DFT results

compound	symmetry	system	functional	remark	result
RuCo$_{2}$Al	Fm$\bar{3}$m	(1 1 0) slab, 6.1 Å thick film	HSE06	doubtful	vacuum work function 4.76 eV
Sn$_{2}$As$_{2}$Se$_{5}$	P$\bar{3}$m1	sulfur-for-selenium substitution ($\mathrm{S_{Se}}$) (next to 3 As), sublattice concentration 1/20	r2SCAN+rVV10	-	a-axis length 3.954 Å; average distance from the impurity site to the 3 nearest atoms 2.511 Å
SrNiIn$_{4}$	Cmcm	(1 1 0) slab, 4.3 Å thick film	SOGGA	doubtful	density of states N(E) averaged over approximately E$_{F}$ ± 0.2 eV 0.743 states/eV per atom
HfAgZn	P-62m	(10-10) surface, 20.1 Å film	PBEsol	-	γ$_{surf}$ 1.82 J m⁻²
CuGePS	R3m	-	LDA	-	density of states N(E) averaged over approximately E$_{F}$ ± 0.4 eV 0.132 states/eV per atom
2H-WTe$_{2}$	P6$_{3}$/mmc	germanium-for-tellurium substitution ($\mathrm{Ge_{Te}}$), sublattice concentration 1/16	HSE06	doubtful: it includes the strain energy of another functional's geometry	ΔE$_{sub}$ 1.84 eV
Ag2ClBr	Fmm2	(100) surface, 5.6 Å film	HSE06	-	γ$_{surf}$ 0.12 J m⁻²
Be3SeS2	C2/m	-	SOGGA11	-	computed energy band gap 3.28 eV
Zn5S2SeTe2	I-4m2	-	r2SCAN+rVV10	-	CBM effective mass 0.15 m₀
Zr$_{2}$CoZn	P4/mmm	titanium-for-zirconium substitution ($\mathrm{Ti_{Zr}}$), sublattice concentration 1/16	MACE-MPA-0 (machine-learned potential)	-	ΔE$_{sub}$ -0.17 eV
Pb2CdSSe2	I4mm	-	HSE06	-	computed direct gap E$_{g}$,dir 1.330 eV
BaPdAs	-	(11$\bar{2}$0)-oriented film, ~9 Å thick, outermost Pd replaced by Co	vdW-DF2	-	vacuum work function 3.55 eV
IrPt8	I4/mmm	(001) surface, 5.8 Å film	PBEsol	-	γ$_{surf}$ 2.30 J m⁻²
ScZnIn	P-62m	(10-10) surface, 6.6 Å film	HSE06	doubtful: it includes the strain energy of another functional's geometry	γ$_{surf}$ 1.19 J m⁻²
Zr$_{2}$InSn	P4/mmm	neutral tin vacancy ($\mathrm{V_{Sn}}$), calculated in a cell of 32 atoms	MS-B86bl	-	density of states N(E) averaged over approximately E$_{F}$ ± 0.4 eV 0.611 states/eV per atom
Ru$_{5}$Ir	P$\bar{6}$2m	-	PBEsol	without LO-TO splitting	highest Γ-point phonon frequency 266 cm⁻¹
WO$_{2}$	Fm$\bar{3}$m	(1 1 0) slab, 5.2 Å thick film	PBEsol	-	density of states N(E) averaged over approximately E$_{F}$ ± 0.2 eV 1.029 states/eV per atom
LiRuBi$_{2}$O$_{6}$	R3	neutral bismuth vacancy ($\mathrm{V_{Bi}}$) (site 1 of 2), calculated in a cell of 30 atoms	SCAN+rVV10	not the ground state	computed gap between the highest occupied and lowest unoccupied levels 0.000 eV
Cs2NaMnH6	P-3m1	neutral Na vacancy, 60-atom cell	HSE06	doubtful: the run may have ended in a false, metastable or unconverged electronic or spin state	computed widest band gap in the vicinity of the Fermi level 2.080 eV; computed gap between the highest occupied and lowest unoccupied levels 2.080 eV; max. atomic spin moment m$_{s}$ 2.010 μB
Cs$_{2}$BaCdAs$_{2}$	P$\bar{4}$m2	-	PET-OMAD-S+D3(BJ) (machine-learned potential)	-	polycrystalline shear modulus in the Voigt-Reuss-Hill approximation 9.56 GPa; Hill-averaged Young's modulus 25.40 GPa; C11 37.19 GPa; C12 22.54 GPa; C13 15.91 GPa; C33 39.83 GPa
CaMg$_{3}$Cu$_{3}$	P6$_{3}$/m	(0001) slab, 6.3 Å thick film	HSE03	-	vacuum work function 3.60 eV
RhNiP	P4/nmm	aluminum-for-nickel substitution ($\mathrm{Al_{Ni}}$), sublattice concentration 1/8	PBEsol	-	density of states N(E) averaged over approximately E$_{F}$ ± 0.4 eV 0.336 states/eV per atom
LaBi$_{2}$O$_{4}$I	P4/mmm	neutral iodine-on-bismuth antisite defect ($\mathrm{I_{Bi}}$), 32-atom cell, chemical potentials of the pure elements	HSE06	doubtful: it includes the strain energy of another functional's geometry	energy of formation 3.47 eV
WInO$_{4}$	P2$_{1}$/c	-	PET-OMAD-S (machine-learned potential)	-	frequency of the lowest Γ-point optical mode (negative values denote imaginary frequencies) 80.60 cm⁻¹
L12 TiPt3	Pm-3m	W substituting for Ti, 1 in 8	PBEsol	doubtful	density of states N(E) averaged over approximately E$_{F}$ ± 0.4 eV 0.933 states/eV per atom
HfTi$_{2}$SiO$_{8}$	Cmm2	-	HISS+SOC	-	CBM effective mass 1.17 m₀
YBr$_{3}$	R$\bar{3}$	isolated sheet, 4-layer-thick film	MS-B86bl	-	E$_{vac}$ − E$_{CBM}$ 3.10 eV
wurtzite GaAs	P63mc	Ni substituting for Ga, 1 in 18	r²SCAN	-	a-axis length 3.981 Å; c 6.560 Å; average distance from the impurity site to the 4 nearest atoms 2.333 Å; atomic volume change ΔΩ/Ω$_{0}$ -0.988 %
BaScAuS3	P21/m	(010) surface, 3.9 Å film	LDA	doubtful: it includes the strain energy of another functional's geometry	γ$_{surf}$ 0.65 J m⁻²
CoPSe	Pbca	(0 0 1) slab, 5.5 Å thick film	r2SCAN+rVV10	-	computed energy band gap 0.00 eV
Ru$_{5}$Rh	R32	neutral rhodium vacancy ($\mathrm{V_{Rh}}$), in the ruthenium-rich limit, using a cell of 24 atoms	PBEsol	-	energy of formation 2.96 eV
VTaGe	P$\bar{6}$2m	-	rSCAN	-	magnetic moment per atom 0.42 μB per atom